With r²SCAN, we obtain for KSrIr4Si4 (space group P4/mmm) a bulk modulus of 61 GPa.